Calculated properties

In<sub>2</sub>Cd<sub>3</sub>S<sub>6</sub> (R3) was studied in r2SCAN+rVV10, where its calculated least direct gap equals 1.67 eV.

Bi<sub>2</sub>BaO<sub>6</sub> (P-31m) was studied in r²SCAN, where its lattice thermal conductivity in its best direction at 300 K by the Boltzmann equation in r2SCAN equals 4.94 W/(m K).

Within r2SCAN0, Ba2LuTaO6 (Fm-3m) is found to have a calculated band gap of 6.21 eV.

Within r2SCAN with the gap of HSE06, with independent particles, Tl<sub>3</sub>GeTe<sub>3</sub> (P-1) is found to have a film's extinction coefficient k at 365 nm of 2.33 and a film's refractive index n at 365 nm of 3.53.

Within an optimally tuned hybrid (PBE-based), MgScO<sub>4</sub>B (Pnma) is found to have a calculated excess of the least direct gap over the band gap, by the optimally tuned hybrid of 0.00 eV, a tuned share of exact exchange at short range of 28.3 % and a spread of the Wannier function that it's tuned on of 1.07 Å².

the GaCd<sub>2</sub>CuSe<sub>4</sub> (102) surface (I-42m) was studied in r²SCAN, where its surface energy equals 0.40 J/m².

Within Boltzmann equation in r2SCAN, with Au's mass set to 50, AuNa<sub>2</sub>Sb (Cmcm) (temperature: 300, mass of: Au, mass: 50.0) is found to have a share of the lattice thermal conductivity that is tunnelling between modes at 300 K by the Boltzmann equation in r2SCAN, with one element's mass changed of 14.72 %, a share of the heat-carrying phonons' scattering that is by four-phonon collisions at 300 K by the Boltzmann equation in r2SCAN, with one element's mass changed of 18.9 %, a free path beyond which half of the heat is carried at 300 K by the Boltzmann equation in r2SCAN, with one element's mass changed of 11.0 nm, a lattice thermal conductivity along a at 300 K by the Boltzmann equation in r2SCAN, with one element's mass changed of 0.92 W/(m K), a lattice thermal conductivity along b at 300 K by the Boltzmann equation in r2SCAN, with one element's mass changed of 0.80 W/(m K) and a lattice thermal conductivity along c at 300 K by the Boltzmann equation in r2SCAN, with one element's mass changed of 1.15 W/(m K).

Within r2SCAN, from the Fermi surface, Sr2CaPd (Pnma) is found to have a mean plasma frequency of 2.28 eV.

Mg7In5 (C2/m) was studied in isotropic Eliashberg theory in r2SCAN, where its superconducting temperature by isotropic Eliashberg theory in r2SCAN, with any correction for spin-orbit coupling equals 1.0 K.

Within r²SCAN, Pb<sub>3</sub>Zr<sub>5</sub>Te (P6<sub>3</sub>/mcm) is found to have a resistivity at 300 K of 64.3 μΩ cm.

Within r²SCAN, tetradymite-type Hf2PTe2 (R-3m) is found to have a bulk modulus of 33 GPa.

Within r2SCAN+rVV10, NiVAs (Pnma) is found to have a net magnetic moment of 0.00 μB per atom.